[r²SCAN] CaNi4Si2 in I4/mcm: unscreened plasma energy of free electrons = 3.72 eV, least unscreened plasma energy over polarisations = 3.16 eV, lowest plasmon = 7.03 eV, plasmonic quality −ε1/ε2 at 633 nm = 0.55, sunlight absorbed by an opaque piece = 43 %, daylight through a 10 nm film = 44 %
[r²SCAN] Ba2Pt4GaSb3 in P-4m2: unscreened plasma energy of free electrons = 4.16 eV, least unscreened plasma energy over polarisations = 3.17 eV, lowest plasmon = 12.11 eV, plasmonic quality −ε1/ε2 at 633 nm = 0.24, sunlight absorbed by an opaque piece = 44 %, daylight through a 10 nm film = 36 %
[r²SCAN] V4Sn2CN in P-3m1: unscreened plasma energy of free electrons = 3.54 eV, least unscreened plasma energy over polarisations = 2.30 eV, lowest plasmon = 16.71 eV, sunlight absorbed by an opaque piece = 45 %, daylight through a 10 nm film = 26 %, width of hyperbolic range = 0.00 eV
[r²SCAN] SrCuAl in C2/m: unscreened plasma energy of free electrons = 3.71 eV, least unscreened plasma energy over polarisations = 2.69 eV, lowest plasmon = 11.06 eV, plasmonic quality −ε1/ε2 at 633 nm = 0.56, sunlight absorbed by an opaque piece = 39 %, daylight through a 10 nm film = 37 %
[r²SCAN] CaRuGa2 in Pnma: unscreened plasma energy of free electrons = 2.30 eV, least unscreened plasma energy over polarisations = 1.80 eV, lowest plasmon = 14.62 eV, sunlight absorbed by an opaque piece = 51 %, daylight through a 10 nm film = 31 %, width of hyperbolic range = 0.00 eV
[r²SCAN] Ti2VPtC in P4/mmm: unscreened plasma energy of free electrons = 3.47 eV, least unscreened plasma energy over polarisations = 2.80 eV, lowest plasmon = 11.06 eV, sunlight absorbed by an opaque piece = 47 %, daylight through a 10 nm film = 21 %, width of hyperbolic range = 0.00 eV
[r²SCAN] SrAu2Ga2 in I4/mmm: unscreened plasma energy of free electrons = 5.91 eV, least unscreened plasma energy over polarisations = 5.86 eV, lowest plasmon = 11.39 eV, plasmonic quality −ε1/ε2 at 633 nm = 0.93, sunlight absorbed by an opaque piece = 29 %, daylight through a 10 nm film = 30 %
[r²SCAN] BaMg2NiZn in P4/mmm: unscreened plasma energy of free electrons = 3.33 eV, least unscreened plasma energy over polarisations = 3.14 eV, lowest plasmon = 9.92 eV, sunlight absorbed by an opaque piece = 52 %, daylight through a 10 nm film = 24 %, width of hyperbolic range = 0.00 eV
[r²SCAN] BaMg2Ga in Cmcm: unscreened plasma energy of free electrons = 3.15 eV, least unscreened plasma energy over polarisations = 2.85 eV, lowest plasmon = 9.92 eV, plasmonic quality −ε1/ε2 at 633 nm = 0.14, sunlight absorbed by an opaque piece = 43 %, daylight through a 10 nm film = 22 %
[r²SCAN] Ba2PtZn6 in P-3m1: unscreened plasma energy of free electrons = 4.27 eV, least unscreened plasma energy over polarisations = 4.11 eV, lowest plasmon = 10.30 eV, plasmonic quality −ε1/ε2 at 633 nm = 0.52, sunlight absorbed by an opaque piece = 35 %, daylight through a 10 nm film = 29 %
[r²SCAN] CaMg7Cu5 in Imm2: unscreened plasma energy of free electrons = 5.16 eV, least unscreened plasma energy over polarisations = 5.01 eV, lowest plasmon = 11.39 eV, plasmonic quality −ε1/ε2 at 633 nm = 2.1, sunlight absorbed by an opaque piece = 19 %, daylight through a 10 nm film = 38 %
[r²SCAN] YZrNbN3 in P21/m: unscreened plasma energy of free electrons = 2.52 eV, least unscreened plasma energy over polarisations = 1.70 eV, lowest plasmon = 13.94 eV, sunlight absorbed by an opaque piece = 61 %, daylight through a 10 nm film = 47 %, width of hyperbolic range = 0.00 eV
[r²SCAN] ZrAgAu2 in Pmmn: unscreened plasma energy of free electrons = 4.54 eV, least unscreened plasma energy over polarisations = 3.83 eV, lowest plasmon = 11.37 eV, plasmonic quality −ε1/ε2 at 633 nm = 0.06, sunlight absorbed by an opaque piece = 42 %, daylight through a 10 nm film = 26 %
[r²SCAN] Ca2Rh4GeAs3 in P-4m2: unscreened plasma energy of free electrons = 3.74 eV, least unscreened plasma energy over polarisations = 2.29 eV, lowest plasmon = 17.87 eV, plasmonic quality −ε1/ε2 at 633 nm = 0.57, sunlight absorbed by an opaque piece = 41 %, daylight through a 10 nm film = 39 %
[r²SCAN] V4GaC2Sb in P-6m2: unscreened plasma energy of free electrons = 3.66 eV, least unscreened plasma energy over polarisations = 2.26 eV, lowest plasmon = 17.68 eV, sunlight absorbed by an opaque piece = 42 %, daylight through a 10 nm film = 21 %, width of hyperbolic range = 0.00 eV
[r²SCAN] Sc5MgPt4 in P4/mmm: unscreened plasma energy of free electrons = 5.24 eV, least unscreened plasma energy over polarisations = 3.21 eV, lowest plasmon = 12.21 eV, plasmonic quality −ε1/ε2 at 633 nm = 0.57, sunlight absorbed by an opaque piece = 38 %, daylight through a 10 nm film = 45 %